{"formula": "alpha-Ga2O3", "case": "vacant Ga lattice site, direction-averaged, defect charge -3, carrier-phonon scattering not included", "xc": "HSE06 (partly with r2SCAN force constants) + T-matrix and Boltzmann transport", "remark": "the same calculation in r2SCAN missed its lab check on dopants that give free carriers; the defect's scattering is probably a little low; the change in the bonds probably reaches beyond the atoms calculated; a lower structure may have been missed; this charge state may not be the stable one", "defect density required to reduce the lattice thermal conductivity by 10% at 300 K [cm^-3]": 3.9e+19, "defect density required to reduce the lattice thermal conductivity by 50% at 300 K [cm^-3]": 6.5e+20}
{"formula": "zinc-blende GaAs", "sg": "F-43m", "case": "O on As's site, charge -1, O relaxed off the site, no free-carrier scattering", "xc": "PBEsol (partly with r2SCAN force constants) + T-matrix and Boltzmann transport", "remark": "the same calculation in r2SCAN missed its lab check on dopants that give free carriers; the defect's scattering is probably a little low; from a small supercell, whose images affect the defect strongly; rough, as an atom is too loosely held to be harmonic", "defect density required to reduce the lattice thermal conductivity by 10% at 300 K [cm^-3]": 2.5e+18, "defect density required to reduce the lattice thermal conductivity by 50% at 300 K [cm^-3]": 4.1e+19}
{"formula": "4H-SiC", "sg": "P63mc", "case": "interstitial B, 4H polytype, charge +1, no free-carrier scattering, averaged over directions", "xc": "PBEsol (partly with r2SCAN force constants) + T-matrix and Boltzmann transport", "remark": "the same calculation in r2SCAN missed its lab check on dopants that give free carriers; the defect's scattering is probably a little low; from a small supercell, whose images affect the defect strongly", "defect density required to reduce the lattice thermal conductivity by 10% at 300 K [cm^-3]": 1.1e+19, "defect density required to reduce the lattice thermal conductivity by 50% at 300 K [cm^-3]": 2.4e+20}
{"formula": "β-Si3N4", "case": "B replacing Si (BSi), direction-averaged, defect charge -1, carrier-phonon scattering not included", "xc": "PBEsol (partly with r2SCAN force constants) + T-matrix and Boltzmann transport", "remark": "the same calculation in r2SCAN missed its lab check on dopants that give free carriers; the defect's scattering is probably a little low; this method makes the pure crystal's conductivity far too high; a defect's relative effect may be much too large", "defect density required to reduce the lattice thermal conductivity by 10% at 300 K [cm^-3]": 5.3e+19, "defect density required to reduce the lattice thermal conductivity by 50% at 300 K [cm^-3]": 9e+20}
{"formula": "rutile GeO2", "sg": "P42/mnm", "case": "P replacing Ge (PGe), direction-averaged, defect charge +1, carrier-phonon scattering not included", "xc": "PBEsol (partly with r2SCAN force constants) + T-matrix and Boltzmann transport", "remark": "the same calculation in r2SCAN missed its lab check on dopants that give free carriers; the defect's scattering is probably a little low", "defect density required to reduce the lattice thermal conductivity by 10% at 300 K [cm^-3]": 8.4e+19}
{"formula": "sapphire (Al2O3)", "case": "Na replacing Al (NaAl), direction-averaged, defect charge -2, carrier-phonon scattering not included", "xc": "r2SCAN + T-matrix and Boltzmann transport", "remark": "this method missed its lab check on dopants that give free carriers; the defect's scattering is probably a little low", "defect density required to reduce the lattice thermal conductivity by 10% at 300 K [cm^-3]": 6.5e+19}
{"formula": "wurtzite BeO", "sg": "P63mc", "case": "Mg on Be's site, charge -2, no free-carrier scattering, averaged over directions", "xc": "HSE06 (partly with r2SCAN force constants) + T-matrix and Boltzmann transport", "remark": "the same calculation in r2SCAN missed its lab check on dopants that give free carriers; the defect's scattering is probably a little low", "defect density required to reduce the lattice thermal conductivity by 10% at 300 K [cm^-3]": 2.5e+18, "defect density required to reduce the lattice thermal conductivity by 50% at 300 K [cm^-3]": 2.7e+19}
{"formula": "indium nitride (InN)", "case": "Al replacing In (AlIn), neutral defect, directionally averaged", "xc": "PBEsol (partly with r2SCAN force constants) + T-matrix and Boltzmann transport", "remark": "the same calculation in r2SCAN missed its lab check; the host's gap nearly or wholly closes in this functional", "defect density required to reduce the lattice thermal conductivity by 10% at 300 K [cm^-3]": 8e+18, "defect density required to reduce the lattice thermal conductivity by 50% at 300 K [cm^-3]": 1.4e+20}
{"formula": "indium phosphide (InP)", "case": "Sc replacing In (ScIn), charge state q = 0", "xc": "HSE06 (partly with r2SCAN force constants) + T-matrix and Boltzmann transport", "remark": "the same calculation in r2SCAN missed its lab check", "defect density required to reduce the lattice thermal conductivity by 10% at 300 K [cm^-3]": 4.9e+18, "defect density required to reduce the lattice thermal conductivity by 50% at 300 K [cm^-3]": 6.4e+19}
{"formula": "monoclinic HfO2", "case": "interstitial Li atom (Li_{i}), direction-averaged, defect charge +1, carrier-phonon scattering not included", "xc": "HSE06 (partly with r2SCAN force constants) + T-matrix and Boltzmann transport", "remark": "the same calculation in r2SCAN missed its lab check on dopants that give free carriers; the defect's scattering is probably a little low; the host's anharmonic force constants fit less well than usual; rough, as an atom is too loosely held to be harmonic", "defect density required to reduce the lattice thermal conductivity by 10% at 300 K [cm^-3]": 1.1e+20}
{"formula": "rutile SnO2", "sg": "P42/mnm", "case": "N replacing O (NO), direction-averaged, defect charge -1, carrier-phonon scattering not included", "xc": "HSE06 (partly with r2SCAN force constants) + T-matrix and Boltzmann transport", "remark": "the same calculation in r2SCAN missed its lab check on dopants that give free carriers; the defect's scattering is probably a little low", "defect density required to reduce the lattice thermal conductivity by 10% at 300 K [cm^-3]": 2.1e+20}
{"formula": "cubic AlP", "case": "B replacing Al (BAl), charge state q = 0", "xc": "HSE06 (partly with r2SCAN force constants) + T-matrix and Boltzmann transport", "remark": "the same calculation in r2SCAN missed its lab check", "defect density required to reduce the lattice thermal conductivity by 10% at 300 K [cm^-3]": 1.5e+19, "defect density required to reduce the lattice thermal conductivity by 50% at 300 K [cm^-3]": 2.6e+20}
{"formula": "diamond cubic Si", "sg": "Fd-3m", "case": "Sc on Si's site, charge +1, Sc relaxed off the site, no free-carrier scattering", "xc": "HSE06 (partly with r2SCAN force constants) + T-matrix and Boltzmann transport", "remark": "the same calculation in r2SCAN missed its lab check on dopants that give free carriers; rough, as its electronic state depends on the k-points; rough, as it relaxed to another structure than r2SCAN's; that move may be an artifact of one k-point; rough, as its distortion may be an artifact of one k-point", "defect density required to reduce the lattice thermal conductivity by 10% at 300 K [cm^-3]": 1.6e+18, "defect density required to reduce the lattice thermal conductivity by 50% at 300 K [cm^-3]": 3e+19}
{"formula": "zinc-blende BN", "case": "H replacing N (HN), -2 charge state, H relaxes to an interstitial-like position next to the vacated site, phonon scattering by free carriers not included", "xc": "r2SCAN + T-matrix and Boltzmann transport", "remark": "this method missed its lab check on dopants that give free carriers; the defect's scattering is probably a little low", "defect density required to reduce the lattice thermal conductivity by 10% at 300 K [cm^-3]": 5.5e+18, "defect density required to reduce the lattice thermal conductivity by 50% at 300 K [cm^-3]": 7.2e+19}
{"formula": "zinc indium gallium oxide (ZnInGaO4)", "sg": "R3m", "case": "Ca replacing In (CaIn), ordered host, defect charge -1, carrier scattering of phonons omitted, direction-averaged", "xc": "PBEsol (partly with r2SCAN force constants) + T-matrix and Boltzmann transport", "remark": "the same calculation in r2SCAN missed its lab check on dopants that give free carriers; the defect's scattering is probably a little low; the real, disordered material conducts heat much less well", "defect density required to reduce the lattice thermal conductivity by 10% at 300 K [cm^-3]": 1.5e+20}
{"formula": "magnesium oxide (MgO)", "case": "Co replacing Mg (CoMg), charge state 0, 3 unpaired spins", "xc": "HSE06 (partly with r2SCAN force constants) + T-matrix and Boltzmann transport", "remark": "the same calculation in r2SCAN missed its lab check; leaves out scattering by the defect's spin or reorientation", "defect density required to reduce the lattice thermal conductivity by 10% at 300 K [cm^-3]": 5.1e+19}